| compound | functional | lattice relaxation energy for the first electron [eV] | vertical excitation energy of the first trapped electron to the conduction band edge [eV] | binding energy E_b [eV] |
|---|---|---|---|---|
| La–V_O pair (threefold O site) in HfO2 at Δμ(O) = −3.8 eV | r2SCAN (Freysoldt) | 0.901 | 2.58 | 1.16 |